Q: What does PET-OMat-S (machine-learned potential) give for FePdNi₆ (P-6m2)?
A: The lowest q = 0 optical phonon frequency ν_opt (minus sign if imaginary) is 113.7 1/cm.

Q: What does r2SCAN meta-GGA give for Zr₂Pd₂InP (I-42d)?
A: The second-order elastic constant C33 is 183.0 GPa, the second-order elastic constant C44 is 60.07 GPa, the Poisson's ratio (Voigt–Reuss–Hill average) is 0.327, the polycrystalline longitudinal sound velocity is 5.183 km/s, the shear sound speed (polycrystalline) is 2.630 km/s and the elastic Debye temperature θD is 324.2 K.

Task: estimate the r2SCAN meta-GGA result for TiRh (P4/mmm) (+1.5% uniaxial strain along [001]).
Answer: average Fermi velocity 3.637 10⁵ m/s, strain energy per atom 1.293 meV/atom and stress along the uniaxial loading direction (positive for tension) 2.551 GPa

Task: estimate the HSE06 hybrid DFT result for Hf₄MoS₈Te₂ (P3m1).
Answer: DOS within ~0.4 eV of EF 0.253 states/eV per atom